{"formula": "Y3ScCu4Si4", "sg": "C2/m", "xc": "DFT-PBEsol", "computed E_gap [eV]": 0.00}
{"formula": "MgIn2GeN4", "sg": "I-42m", "case": "on the lattice of MgIn2SnN4", "xc": "HSE12", "computed E_gap [eV]": 1.92}
{"formula": "Nb5Mo", "sg": "Cmmm", "xc": "DFT-r2SCAN", "softest optical mode frequency at q = 0 (negative if unstable) [cm⁻¹]": 120.3}
{"formula": "ScPt2Zn", "sg": "I4/mmm", "case": "-1.5% uniaxial strain along [100]", "xc": "MACE-MPA-0 (machine-learned potential)", "remark": "without LO-TO splitting", "highest Γ-point phonon frequency [cm⁻¹]": 251}
{"formula": "rock-salt GaTe", "sg": "Fm-3m", "xc": "WC", "computed E_gap [eV]": 0.00, "expt.": "GaTe (C2/m): band gap 1.66 eV (298 K)"}
{"formula": "Ca2AgAs", "sg": "Fm-3m", "xc": "PET-MAD-S 1.6 (machine-learned potential)", "G_VRH [GPa]": 23.00, "E_VRH [GPa]": 58.70, "C11 [GPa]": 88.90, "C12 [GPa]": 21.16, "C44 [GPa]": 17.66, "Poisson's ratio from the Hill-averaged bulk and shear moduli": 0.276}
{"formula": "Zn2Si", "sg": "P-3m1", "xc": "DFT-HSE06", "remark": "doubtful: the k-mesh, or the interpolation on it, may be too coarse", "density of states within about 0.2 eV of the Fermi energy [states/eV per atom]": 0.225, "mean carrier speed at the Fermi energy [10⁵ m/s]": 14.33}
{"formula": "Li4Al3", "sg": "Immm", "xc": "DFT-r2SCAN", "density [g cm⁻³]": 1.570, "mean distance to the closest neighbouring atom [Å]": 2.763, "lattice constant a [Å]": 2.779, "unit-cell parameter b [Å]": 4.156, "c-axis length [Å]": 19.91, "⟨d⟩ from the Li site to its 12 NNs [Å]": 2.861}